Simulation summary

Formula; Symmetry; Case; Theory; Remark; Result
Sc5Sb4Se; I4/m; -; HSE; -; calculated bandgap energy 0.00 eV
La2SiBr2; R-3m; -; optB88-vdW; -; "C33 30.54 GPa; C44 10.76 GPa; Poisson's ratio νH in the Hill approximation 0.262"
InPO4 (indium orthophosphate); P6_222; -; r²SCAN; doubtful; mh* (harmonic average over directions) 3.805 m₀
Ta2Re; I4/mmm; -; HSE12; -; "average DOS within approximately ±0.2 eV of the Fermi level 0.244 states/eV per atom; mean magnitude of the group velocity on the Fermi surface 9.074 10⁵ m/s; VRH shear modulus G 156.4 GPa; polycrystalline Young's modulus (Hill) 394.0 GPa; C11 522.0 GPa; C12 157.1 GPa"
Ir7Al3; C2/m; -; r²SCAN; -; "a 13.44 Å; b-axis lattice constant 4.094 Å; c-axis lattice parameter 5.263 Å; crystal density 16.95 g cm⁻³; average nearest-neighbor distance 2.521 Å; lattice angle β of the conventional cell 105.2 deg"
Pb2ZrO2Se2; I4/mmm; +2% uniaxial strain along [110]; r²SCAN+SOC; -; calculated lowest direct band-gap energy E_dir 1.459 eV
ordered Al0.75Ga0.25O; C2; -2% biaxial strain in the (001) plane; MS2; -; calculated bandgap energy 2.50 eV
CBrN; Pmmn; -0.8% biaxial strain in the (010) plane; DD-r²SCANH; -; calculated bandgap energy 8.64 eV
La2PdCuO6; R-3; -; MACE-MPA-0 (machine-learned potential); -; bulk modulus 151 GPa
AgLi2InF6; R3; -; SevenNet-0 (machine-learned potential); -; "C44 4.34 GPa; Poisson's ratio νH in the Hill approximation 0.350; polycrystalline longitudinal elastic wave velocity vl 2.805 km/s; transverse sound velocity vt of the polycrystalline aggregate 1.348 km/s; elastic Debye temperature θD 190.9 K"
ordered Cd0.25Mg0.75Se; Pmm2; -; HLE17; -; median optical transition energy 6.857 eV
Rh2CoAl3; P4/mmm; -; HSE; -; "average DOS within approximately ±0.2 eV of the Fermi level 0.187 states/eV per atom; spin polarization near EF 39.14 %; maximum spin magnetic moment on a single atom 1.161 μB"